Computed values

Formula & Space group & Functional & V3Mo3Si2–Nb3Mo3Si2 mixing energy (R32 endmembers as reference) [meV/atom] \\
\hline
NbV2Mo3Si2 & C2 & PET-MAD-S 1.6 (machine-learned potential) & 26.78 \\